## beta-HgS (space group F-43m), Se substituting for S, 1 in 16
DFT (LDA) results
ΔE_sub: 0.17 eV

## hexagonal Ag-Li-Ga compound Ag3Li3Ga2 (space group No. 187), Cd_Ag center, 1-in-9 replacement
MACE-MPA-0 (machine-learned potential) results
ΔE_sub: 0.04 eV

## rhombohedral zirconium tantalum carbide ZrTaC2 (space group No. 166), Ti_Ta center, 1-in-7 replacement
DFT-PBE results
ΔE_sub: -0.33 eV

## ilmenite-type sodium metabismuthate, Mg_Na center, 1-in-6 replacement
optB88-vdW results
ΔE_sub: -2.54 eV

## trigonal ordered Sn0.5Ge0.25Si0.25 (space group No. 156), In_Ge center (site 2 of 2), 1-in-8 replacement
DFT-PBE results
remark: doubtful: it includes the strain energy of another functional's geometry
ΔE_sub: 0.40 eV

## monoclinic ordered Sn0.1Si0.4Ge0.5 (space group No. 8), Ga_Si center (site 3 of 4), 1-in-12 replacement
DFT (LDA) results
remark: doubtful
ΔE_sub: 0.05 eV

## zinc-blende AlP (space group F-43m), Ge substituting for P, 1 in 16
MACE-MPA-0 (machine-learned potential) results
ΔE_sub: 1.80 eV

## trigonal hafnium titanium nitride HfTi2N3 (space group No. 164), Cl_N center (next to 6 Ti), 1-in-12 replacement
PET-MAD-S 1.6 (machine-learned potential) results
ΔE_sub: 3.60 eV

## InSbSTe2 (space group R3m), P substituting for Te (6-fold site), 1 in 14
PBE+D3(BJ) results
ΔE_sub: 0.95 eV

## trigonal ordered W0.5Mo0.5Se2 (space group No. 164), Sc_W center, 1-in-6 replacement
PET-OMat-S (machine-learned potential) results
remark: doubtful: it includes the strain energy of another functional's geometry
ΔE_sub: -0.91 eV

## tetragonal europium yttrium selenide EuY2Se4 (space group No. 122), Ca_Y center, 1-in-8 replacement
PET-OMat-S (machine-learned potential) results
ΔE_sub: -0.02 eV

## rhombohedral ordered In0.5Ga1.5O3 (space group No. 146), Si_Ga center (site 3 of 3), 1-in-12 replacement
DFT-PBEsol results
ΔE_sub: -0.54 eV

## TiSnO4 (space group Cmmm), Zr substituting for Ti, 1 in 4
DFT (LDA) results
ΔE_sub: -0.91 eV

## γ-trigermanium tetranitride (space group No. 227), Al_Ge center (4-fold site), 1-in-12 replacement
PET-OMat-S+D3(BJ) (machine-learned potential) results
ΔE_sub: -1.30 eV

## rhombohedral Al-Cu compound AlCu (space group No. 166), Zn_Al center, 1-in-16 replacement
PET-OMAD-S (machine-learned potential) results
ΔE_sub: 0.10 eV

## trigonal GaIn3Te2Se2 (space group No. 156), Cd_In center (next to 1 In and 3 Te), 1-in-12 replacement
r2SCAN+D3(BJ) results
ΔE_sub: 0.82 eV

## β-Si3N4 (space group P63/m), O substituting for N (site 2 of 2), 1 in 16
DFT-PBE results
ΔE_sub: 1.03 eV

## rhombohedral scandium gallium aluminum sulfide ScGaAl2S6 (space group No. 146), Zn_Al center (site 2 of 2), 1-in-6 replacement
DFT-PBE results
ΔE_sub: 2.41 eV

## orthorhombic Co-Pt-Ni compound Co3Pt2Ni3 (space group No. 47), Mn_Co center (next to 2 Co, 6 Ni and 4 Pt), 1-in-12 replacement
DFT-PBEsol results
ΔE_sub: -0.34 eV

## trigonal WNbS3Se (space group No. 156), Mo_Nb center, 1-in-4 replacement
PBE+D3(BJ) results
ΔE_sub: 0.36 eV

## rock-salt stannous telluride, Cu_Sn center, 1-in-16 replacement
DFT-PBEsol results
remark: doubtful
ΔE_sub: 0.90 eV

## trigonal Hf3S5Se (space group No. 156), Te_S center (site 5 of 5), 1-in-20 replacement
PBE+D3(BJ) results
ΔE_sub: 1.49 eV

## cubic ordered Ga0.25In0.75N (space group No. 215), Cd_Ga center, 1-in-4 replacement
DFT-PBE results
ΔE_sub: 2.86 eV

## tetragonal strontium titanium niobium oxide Sr2TiNbO6 (space group No. 87), K_Sr center, 1-in-6 replacement
DFT-r2SCAN results
ΔE_sub: 1.53 eV

## trigonal Co3Ti3Ge2Si (space group No. 143), Ga_Ge center (next to 6 Co and 3 Ti), 1-in-6 replacement
DFT-PBEsol results
ΔE_sub: 0.53 eV

## monoclinic Ni3IrGeSi3 (space group No. 6), Ga_Si center (next to 2 Ge, 1 Ir and 5 Ni), 1-in-12 replacement
optB88-vdW results
remark: doubtful: it includes the strain energy of another functional's geometry
ΔE_sub: 0.04 eV

## monoclinic ordered Si0.5Ge0.5 (space group No. 8), In_Si center (site 4 of 5), 1-in-15 replacement
PW91 results
remark: doubtful: it includes the strain energy of another functional's geometry
ΔE_sub: 0.84 eV

## triclinic ordered Sn0.25Si0.75 (space group No. 1), P_Si center (site 9 of 9), 1-in-18 replacement
DFT-r2SCAN results
remark: doubtful: it includes the strain energy of another functional's geometry
ΔE_sub: 0.05 eV

## trigonal magnesium vanadium bromide Mg2VBr6 (space group No. 162), Zn_Mg center, 1-in-6 replacement
DFT-PBEsol results
ΔE_sub: 2.10 eV

## hexagonal Th-Bi compound Th5Bi3 (space group No. 193), La_Th center (8-fold site), 1-in-20 replacement
DFT-PBEsol results
ΔE_sub: -0.49 eV

## WSi2 (space group Immm), Al substituting for Si, under -0.5% of biaxial strain in the (100) plane, 1 in 18
DFT-PBEsol results
ΔE_sub: 0.31 eV

## orthorhombic rubidium manganese sulfide Rb2MnS2 (space group No. 72), Cu_Mn center, 1-in-6 replacement
r2SCAN+rVV10 results
remark: not the ground state; doubtful: it includes the strain energy of another functional's geometry
ΔE_sub: 1.87 eV